1. Nb2 Rh1 V1 (P4/mmm), +3% equibiaxial strain in (001): r2SCAN calculated electronic band gap 0.0 eV
2. Bi1 F6 Ga1 (R-3): GLLB-SC calculated electronic band gap 7.6 eV
3. Ag1 Cu4 Li5 (Cmmm), -1.5% [100] uniaxial strain: LDA calculated electronic band gap 0.0 eV
4. Ge1 S1 Y2 (I-42d), in the unit cell of In2GeS: HSE06 calculated electronic band gap 0.6 eV
5. Hf2TiGeC4 (P3m1): HSE06 calculated electronic band gap 1.7 eV
6. Sc2Se2Te (Immm), at 2 GPa: PBEsol+SOC calculated electronic band gap 0.3 eV
7. Hg4 S1 Te3 (Amm2), in the unit cell of Cd4STe3: r2SCAN calculated electronic band gap 0.0 eV
8. Hf1 Mo1 N1 (P4/nmm): SG4 calculated electronic band gap 0.0 eV
9. Y4ZrCu (P4/mmm): rev-vdW-DF2 calculated electronic band gap 0.0 eV
10. Ag1 As1 Cl6 Fr2 (Fm-3m), +2.4% equibiaxial strain in (001): HSE06 calculated electronic band gap 2.1 eV
11. Hf1 Pt1 S4 (P-3m1), +1% equibiaxial strain in (0001): optB88-vdW calculated electronic band gap 0.7 eV
12. Ca1 Cl6 Ge1 Na2 (R3), under 0.5 GPa: LMBJ calculated electronic band gap 4.8 eV
13. Cd1 Mg1 O2 (R3m): B3LYP calculated electronic band gap 2.6 eV
14. Al1 In2 Sb3 (Cm): HSE06 calculated electronic band gap 0.8 eV
15. Bi1 Rb3 Se4 (I-43m): evGW0@PBEsol calculated electronic band gap 2.4 eV
16. WTaAl2 (Cmmm): HSE06 calculated electronic band gap 0.0 eV